First-principles data

[rMS-RPBEl] Cs2MgSnTe4 (I-42m): calculated band gap Eg = 1.61 eV
[r2SCAN meta-GGA] Lu2ZrIn (P4/mmm), on the lattice of Sc2ZrIn: calculated band gap Eg = 0.00 eV
[rSCAN] wurtzite AlSb, (0001) in-plane biaxial strain of -0.75%: calculated band gap Eg = 1.37 eV [lab value: unstrained AlSb (F-43m): band gap 1.62 eV (300 K)]
[HSE06 hybrid DFT] cubic SrF2 (Fm-3m), starting from the orthorhombic Pnma phase (remark: doubtful: a label or description may not fit the structure that was computed): calculated band gap Eg = 8.95 eV
[HSE06 hybrid DFT] W4C3 (R3m): calculated band gap Eg = 0.00 eV
[MGGAC] B7NP6 (I-4m2): calculated band gap Eg = 1.11 eV
[HSE06 hybrid DFT] Pb3ZnSTe3 (Amm2): calculated band gap Eg = 1.18 eV
[rev-vdW-DF2] TaSi (Pnma): calculated band gap Eg = 0.00 eV